With PBEsol, we obtain for Zr4AlN5 (R-3m) an average DOS within approximately ±0.2 eV of the Fermi level of 0.236 states/eV per atom.
With PBEsol, we obtain for orthorhombic HgGeSe (Pmn2_1) (+3.6% biaxial strain in the (001) plane, other dimensions held) a computed energy band gap of 0.00 eV.
Calculations on AsSe (Cmc21) (at 4.5 GPa) with rSCAN yield an average DOS within approximately ±0.4 eV of the Fermi level of 0.335 states/eV per atom.
With SevenNet-0 (machine-learned potential), we obtain for KScTe2 (P63/mmc) an incompressibility of 24 GPa.
Calculations on cubic TiMn4In (F-43m) with HSE06 (remark: doubtful) yield a computed energy band gap of 0.00 eV.
Calculations on tetragonal GdVO4 (I4_1/amd) (+1.5% uniaxial strain along [110]) with MACE-MPA-0 (machine-learned potential) yield a strain-induced change in total energy of 0.507 meV per atom and a σ_uniaxial (tensile > 0) of 0.766 GPa.
With r²SCAN, we obtain for hexagonal UFeGa (P-62m) (+2.4% uniaxial strain along [0001]) (remark: doubtful) a magnetic moment per atom of 0.20 μ_B/atom.
Calculations on triclinic C16H10ZnN4O2 (P-1) with LAK (remark: doubtful) yield a conduction-band effective mass of 5.84 m_0.